Calculated properties

TiNbSe [P4/nmm, No. 129] was studied in r²SCAN+rVV10, where its mean atomic volume equals 19 Å3/atom.

Within PBEsol, the (001) surface of CaRuO3 [Pnma] (7.9 Å film) (remark: doubtful) is found to have a density of states N(E) averaged over approximately E_F ± 0.2 eV of 0.541 states/eV per atom and a spin polarisation in the vicinity of the Fermi level of -17.88 %.

Within MS-PBEl, neutral Pt(Al) in MgPt6Al [P4/mmm, No. 123] (32-site supercell, all Δμ = 0 relative to the elemental phases) (remark: doubtful: it includes the strain energy of another functional's geometry) is found to have a ΔE_f of 3.6 eV.

Within optPBE-vdW, a K3NbSe2Te2(1 1 0) slab [Fmm2, No. 42] (d_slab = 20.2 Å) (remark: doubtful: it includes the strain energy of another functional's geometry) is found to have an E_surf of 0.3 J m⁻².

Sc3Cu [Immm, No. 71] was studied in r²SCAN+D3(BJ), where its density of states N(E) averaged over approximately E_F ± 0.2 eV equals 0.997 states/eV per atom and its average band velocity magnitude at E_F equals 2.473 10⁵ m/s.

Within MACE-MPA-0 (machine-learned potential), neutral Vac(Ir) (next to 12 Ir) in VIr7 [Fm-3m, No. 225] (Ir-rich limit, 32-atom supercell) is found to have a ΔE_f of 2.3 eV.

Within PBEsol, a neutral C vacancy in Ni6In2C [Fm-3m] (36-atom cell) is found to have a density of states N(E) averaged over approximately E_F ± 0.4 eV of 0.503 states/eV per atom.

Within r²SCAN, Pd substituting for Ni (11-fold site) in YNi2Zn [Pmma] (25% Pd) is found to have a density of states N(E) averaged over approximately E_F ± 0.4 eV of 0.659 states/eV per atom.

The (11-20) surface of Cd3HgZnS5 [R3m] (8.1 Å film) was studied in r²SCAN+D3(BJ)-ATM, where its computed E_g equals 1.9 eV.

Cr(V) in Nb2V2C3 [C2/m, No. 12] (16.7% Cr-doped) was studied in r²SCAN, where its density of states N(E) averaged over approximately E_F ± 0.4 eV equals 0.484 states/eV per atom.

Within HSE06, a Rh2O3(II)-type gallium oxide(1 0 0) slab (d_slab = 14.7 Å) is found to have a computed E_g of 4.1 eV. When bulk Ga2O3 (β, C2/m) is measured, the optical gap is 4.7 eV (single crystal, (100) face, UV transmission).

N substituting for C in Sc2C [P-3m1] (1 in 9) was studied in HSE06, where its density of states N(E) averaged over approximately E_F ± 0.4 eV equals 0.580 states/eV per atom.

Within r²SCAN, neutral Se(C) in La4CSe3 [P2/c, No. 13] (periodic cell with 32 atoms) is found to have an average outward movement of the atoms coordinating the defect site of 0.245 Å and a maximum atomic displacement in the host lattice of 0.313 Å.

La4B2N5 [C2/m, No. 12] was studied in PBEsol, where its unit cell dimension a equals 12.53 Å, its unit-cell edge length b equals 3.640 Å, its cell parameter along the c axis equals 9.090 Å, its D_calc equals 6.722 g/cc, its average nearest-neighbor distance equals 1.939 Å and its lattice angle β of the conventional cell equals 129.5 °.

Within vdW-DF3-opt1, a film with its surfaces parallel to the (100) planes of CsAgBr2 (approximately 10 Å thick, with Au on the outermost Ag sites) is found to have an ionization potential of 5.7 eV.

In2PbMnCl6 [R-3, No. 148] was studied in r²SCAN, where its unit cell dimension a equals 7.630 Å and its cell parameter along the c axis equals 17.32 Å.

a CoPt2(0 0 1) slab [Cmcm, No. 63] (d_slab = 5.7 Å) was studied in PBEsol, where its E_surf equals 2.5 J m⁻².

Ca2InGaN2 [P4mm] was studied in HSE06, where its density of states N(E) averaged over approximately E_F ± 0.4 eV equals 0.081 states/eV per atom.

Within r²SCAN, Mg3Ga [R-3m, No. 166] is found to have a unit cell dimension a of 6.100 Å and a cell parameter along the c axis of 29.84 Å.

Neutral V(Ge) (6-fold site) in CoPtGe2 [P2_1/m, No. 11] (periodic cell with 32 atoms) was studied in r²SCAN, where its average outward movement of the atoms coordinating the defect site equals 0.020 Å and its maximum atomic displacement in the host lattice equals 0.123 Å.

Neutral V(Zn) in YRh2Zn3 [P6/mmm, No. 191] (periodic cell with 36 atoms) was studied in GAM, where its density of states N(E) averaged over approximately E_F ± 0.4 eV equals 0.708 states/eV per atom.

TiNbRh6In4 [I4/mmm] was studied in PBEsol, where its density of states N(E) averaged over approximately E_F ± 0.4 eV equals 0.740 states/eV per atom, its G_H equals 34.11 GPa, its polycrystalline Young's modulus (Hill) equals 95.76 GPa, its ω_max(Γ) of the simulation cell equals 261.8 cm-1, its ΔH_mix relative to TiRh3In2 (P4/mmm) and NbRh3In2 (P4/mmm) equals 23.85 meV atom⁻¹ and its Hill-averaged Poisson ratio equals 0.404.

TiIrGe [P-6m2, No. 187] was studied in optB88-vdW (remark: doubtful: it includes the strain energy of another functional's geometry), where its heat of formation equals -0.7 eV/atom.

Within r²SCAN-L, neutral Au(Zr) in ZrAuGa [P3m1, No. 156] (54-site supercell, all Δμ = 0 relative to the elemental phases) (remark: doubtful: it includes the strain energy of another functional's geometry) is found to have a ΔE_f of 2.2 eV.

Within HSE06, BaSrAu6Ga4 [P6/mmm] (remark: doubtful: it includes the strain energy of another functional's geometry) is found to have a heat of formation of -0.5 eV/atom.

SmCrO4 [I41/amd] was studied in PBEsol, where its largest on-site spin moment equals 5.184 μB.

The (110) surface of Sc2PdAg [Fm-3m] (7.0 Å film) was studied in r²SCAN, where its average nearest-neighbor distance equals 2.801 Å, its slab thickness between the outermost nuclei equals 4.728 Å and its minimum atomic pair distance r_min equals 2.665 Å.

Within r²SCAN+rVV10, Ag(Ir) (12-fold site) in Y2HfIr3 [P4/mmm, No. 123] (1 of 27 replaced) is found to have an energy of substitution of 1.1 eV.

Ir(Al) in B20 PdAl (1 of 16 replaced) was studied in r²SCAN-L (remark: doubtful: it includes the strain energy of another functional's geometry), where its energy of substitution equals 2.5 eV.

Cd7HgO8 [Cmmm, No. 65] was studied in rev-vdW-DF2, where its ΔH_mix relative to HgO (Pnma) and CdO (Pnma) equals 17.05 meV atom⁻¹.

a TiVC(11-20) slab [R3m, No. 160] (d_slab = 7.5 Å) was studied in r²SCAN, where its WF equals 3.1 eV.

Within r²SCAN, a ThOsSi3(1 0 0) slab [I4mm, No. 107] (d_slab = 12.6 Å) is found to have an E_surf of 1.6 J m⁻².